Simulation summary

Within r2SCAN+rVV10, triclinic RbIrH$_{2}$Cl$_{8}$ [P$\bar{1}$, triclinic] is found to have an electron effective mass of 26.00 electron masses. CsYNiCl6 [P312] was studied in r2SCAN+U+rVV10, where its electron effective mass equals 33.00 electron masses. orthorhombic K$_{2}$TlBr$_{3}$ [Immm, orthorhombic] was studied in r2SCAN+rVV10, where its electron effective mass equals 0.55 electron masses. Within r2SCAN+U, monoclinic NH$_{5}$VSe$_{2}$O$_{7}$ [P2$_{1}$/m, monoclinic] is found to have an electron effective mass of 5.10 electron masses.